Compound; Space group; Method; Volume [Å³ per atom]
Ba2Pt4In3Sn; P-4m2; r2SCAN; 24